NaCrF$_{6}$ [P$\bar{1}$]
functional: r2SCAN+U
electron effective mass at 6° from the a axis: 7.2 m₀
electron effective mass m$_{e}$* at 27° to [110]: 14 m₀
m$_{e}$* at 11° from the ab-plane normal: 23 m₀

Sr$_{2}$Ca$_{2}$BiSbO [I4mm]
functional: r2SCAN+rVV10
m$_{e}$* (∥ ab): 0.16 m₀
electron effective mass m$_{e}$* along the c direction: 1.0 m₀